Simulation summary

When Ni15Sb4V (P4/mmm) is calculated with DFT-r2SCAN, the V atomic magnetic moment μ(V) is 0.19 Bohr magnetons.
When AgMn2Se4 (Fd-3m) is calculated with DFT-r2SCAN, the Ag atomic magnetic moment μ(Ag) is -0.08 Bohr magnetons, the Mn atomic magnetic moment μ(Mn) is 3.75 Bohr magnetons and the Se atomic magnetic moment μ(Se) is -0.17 Bohr magnetons.
We ran DFT-r2SCAN on FeCo4Zn2 (Cmmm) and found that its Fe atomic magnetic moment μ(Fe) is 2.96 Bohr magnetons and its Zn atomic magnetic moment μ(Zn) is -0.03 Bohr magnetons.
When S2SnTi (P6_3/mmc) is calculated with DFT-r2SCAN, the Ti atomic magnetic moment μ(Ti) is 0.54 Bohr magnetons.
We ran r2SCAN+U on Na6Co(SO4)4·4H2O (P-1) and found that its Co atomic magnetic moment μ(Co) is 2.62 Bohr magnetons.
We ran DFT-r2SCAN on Am2Ba3Ir2O12Sr (P-4) and found that its Am atomic magnetic moment μ(Am) is 4.82 Bohr magnetons and its Ir atomic magnetic moment μ(Ir) is -0.59 Bohr magnetons.
When Na3O6RuTl2 (C2/m) is calculated with DFT-r2SCAN, the Tl atomic magnetic moment μ(Tl) is -0.03 Bohr magnetons and the Ru atomic magnetic moment μ(Ru) is 0.84 Bohr magnetons.
We ran r2SCAN+rVV10 on Cl5La4Ni (Immm) and found that its Ni atomic magnetic moment μ(Ni) is 0.10 Bohr magnetons.